Computed values

| formula | case | functional | remark | length of the hop over the barrier [Å] | largest net move of an atom of the glass in the hop over the barrier [Å] | barrier of that single hop from its shallower side (at coarser settings) [eV] | barrier of that single hop from its deeper side (at coarser settings) [eV] |
|---|---|---|---|---|---|---|---|
| amorphous MgAl2O4 network | one He atom, at one cell's bottleneck, in a ring of 3 Al, 1 Mg and 4 O atoms, centred 1.68 Å from the nearest atom of the undisturbed glass, closest contact He to Al 1.93 Å | r2SCAN+rVV10 | a learned potential made the glass | 4.0 | 0.1 | 0.64 | 1.29 |
| amorphous Zr2Al2O7 network | one H2 molecule, at one cell's bottleneck, in a ring of 3 Al, 1 Zr and 4 O atoms, centred 1.64 Å from the nearest atom of the undisturbed glass, closest contact H to O 1.76 Å | r2SCAN+rVV10 | a learned potential made the glass; for the intact gas, which may also react with the glass; a lower path may be missing | 3.3 | 0.6 | 0.49 | 1.17 |